DFT results

| Compound | Symmetry | System | Method | Remark | Result |
|---|---|---|---|---|---|
| hafnium silicate | I41/amd | germanium substituting for hafnium (Ge_{Hf}), at the chemical-potential limit giving the lowest formation energy, Δμ(Ge) = -3.25 eV, Δμ(Hf) = -9.45 eV (elemental references) | r²SCAN with HSE06 band edges + a polaron self-interaction correction | not checked against measurements | formation energy (charge +1, Fermi level at VBM) 1.84 eV |
| amorphous In-Ga-Zn oxide (In:Ga:Zn = 3:1:1) | - | O atom (neighbours Ga at 1.80 Å (which has 4 O), In at 2.06 Å (4 O), Zn at 2.06 Å (5 O); 3.22 Å from the defect) at an O vacancy (charge 0; the missing O was bonded to 3 In and 1 Ga; nearest metals Ga at 1.6 Å, In at 1.8 Å, In at 2.4 Å, In at 2.7 Å and In at 3.4 Å) | DFT-r2SCAN | not checked against measurements; a learned potential made the glass; with the core hole its sign may differ | O 1s BE shift (initial state only) vs. mean O BE of the defect-free film -0.20 eV; change in the atom's initial-state O 1s binding energy on introducing the defect -0.42 eV |
| Ga-Zn-O in the amorphous phase (Ga:Zn at. ratio 2:1) | - | O atom (neighbours Ga at 1.90 Å (which has 4 O), Ga at 1.94 Å (3 O), Zn at 1.97 Å (4 O), Zn at 2.12 Å (4 O); 2.9 Å from the defect) at interstitial H (charge -1; as H on metal; nearest metals Ga at 1.6 Å, Ga at 1.9 Å, Ga at 2.6 Å, Zn at 2.7 Å and Zn at 3.2 Å) | r²SCAN ΔSCF | not checked against measurements; a learned potential made the glass; usually not the lowest form at this charge; without the cell's charged background, about 0.2 eV higher per unit of positive charge | O 1s binding energy relative to the average for oxygen in the defect-free film 0.34 eV |
| In-Zn-O in the amorphous phase (In:Zn at. ratio 1:1) | - | hydroxyl's H at an O vacancy holding two H (charge +2) | HSE06 on r²SCAN geometries | such values missed their lab check, which had only other elements; a learned potential made the glass; some sites aren't minima in HSE06 | absolute ²H quadrupole coupling constant C_Q, averaged over 4 sites 0.225 MHz; min abs(C_Q) for ²H over 4 sites 0.166 MHz; maximum magnitude of the ²H quadrupolar coupling constant C_Q over 4 sites 0.265 MHz; ²H NQCC (C_Q) magnitude scatter (1σ, N = 4 sites) 0.043 MHz |
| Cl on O's site in amorphous In-Ga-Zn oxide (In:Ga:Zn = 1:4:1) | - | at an O site originally bonded to Zn at 1.96 Å, Zn at 1.98 Å, Ga at 2.02 Å, In at 2.17 Å | DD-PBE0 | a learned potential made the glass; not checked against measurements; one site in one model | reaction energy E_r for occupying the vacant O site from ½Cl2 (charge state going from 0 to +1, electron chemical potential at the CBM, negative if downhill) -1.00 eV; reaction energy E_r for occupying the vacant O site from ½Cl2 (charge state going from +2 to +1, electron chemical potential at the CBM, negative if downhill) -2.32 eV |
| bixbyite In2O3 | Ia-3 | Br on O's site, charge +1, atom: In with 5 O at 2.06 to 2.22 Å and 1 Br at 2.57 Å, 2.6 Å from the defect | PBEsol ΔSCF on r²SCAN geometries | such values missed their lab check, which had only other elements | ΔE_B(In 3d) relative to the same site in the perfect lattice 0.70 eV; ΔE_B(In 3d) relative to the perfect-crystal In site average 0.67 eV |
| an adlayer of atomic Al on Cu(111) | - | 0.9 nm² cell | rev-vdW-DF2 | - | eΦ at an adsorbate coverage of 1.1 per nm² 4.66 eV; mean net charge per adsorbate from Bader analysis, coverage 1.1 per nm² 0.80 e; eΦ at an adsorbate coverage of 13.3 per nm² 4.49 eV; mean net charge per adsorbate from Bader analysis, coverage 13.3 per nm² 0.37 e; eΦ at an adsorbate coverage of 15.5 per nm² 4.29 eV; eΦ at an adsorbate coverage of 17.7 per nm² 4.07 eV |
| the aqueous reaction H2O + Ga(OH)2(NHGa(OH)2(H2O))(H2O) → Ga(OH)2(NH2)(H2O) + Ga(OH)3(H2O) | - | undissociated molecules at 1 mol/L in pure water, no explicit solvent | ωB97M-V/C-PCM//B3LYP-D4 | checked against only a few measurements | reaction free energy at 25 °C -5.0 kJ mol⁻¹ |
| gaseous GaMeI | - | name: iodo(methyl)gallium | ωB97X-D3(BJ) | - | zero-point energy 0.981 eV; minimum harmonic frequency ω_min 77 cm⁻¹; highest vibrational frequency in the harmonic approximation 3180 cm⁻¹ |
| reaction Ir(CH2CHCH2)3* + O* → Ir(CH2CHCH2)2* + CH2CH(CH2)O* on the Ir(211) surface | - | - | harmonic transition-state theory on optB88-vdW//rev-vdW-DF2 | the same calculation in rev-vdW-DF2 missed its lab check on barriers; the path may rise further; a much lower path may exist; only an estimate, as no saddle converged; further bonds break past the saddle | log10(k_f/s⁻¹) at 200 °C, per site at unit coverages -41.3; log10(k_f/s⁻¹) at 300 °C, per site at unit coverages -31.4; log10(k_f/s⁻¹) at 400 °C, per site at unit coverages -24.4; lg(k_rev/s⁻¹) at 300 °C, site-normalised, unit coverages -31.7 |
| SiH3(NMe2) adsorbed on β-Si3N4(0001) with 6.0 NH2 and 6.0 NH per nm² | - | molecularly adsorbed at 0.67 per nm² | r²SCAN+rVV10 | - | net atoms-in-molecules (Bader) charge on the adsorbate 0.01 e; VL shift upon adsorption -0.05 eV |
| bare W(110) | - | MoO2Cl2 adsorbed on a full inhibitor layer of butanal (bound by butanal → C4H7O* + ½ H2; 4.0 per nm²), 1.48 nm² cell, gas at 10 Pa | transition-state theory on r²SCAN+rVV10 | not checked against measurements; with estimated vibrations | log10 of the equilibrium fractional coverage by the intact molecule at 400 °C, ignoring reactions -2.7 |